When trigonal Zr4TiNbN6 (P3m1) is calculated with r2SCAN, the a-axis lattice constant is 3.183 angstrom and the c-axis length is 15.59 angstrom. We ran PBEsol on Ir at the Co position (next to 4 Co and 8 Pt) in tetragonal FeCo3Pt4 (I4/mmm) (substituted fraction x = 1/12) and found that its a-axis lattice constant is 5.335 angstrom, its c-axis length is 7.414 angstrom, its average distance from the dopant site to its 12 nearest neighbors is 2.676 angstrom and its change in average atomic volume is 0.765 %. When Al at the Zn position (6-fold site) in rhombohedral Cu2ZnO4 (R3m) (substituted fraction x = 1/4) is calculated with r2SCAN, the a-axis lattice constant is 5.852 angstrom, the c-axis length is 14.12 angstrom, the average distance from the dopant site to its 6 nearest neighbors is 1.904 angstrom and the change in average atomic volume is -1.522 %. We ran r2SCAN on monoclinic AlB5N6 (C2) and found that its a-axis lattice constant is 8.345 angstrom, its cell parameter along the b axis is 3.755 angstrom and its c-axis length is 5.300 angstrom.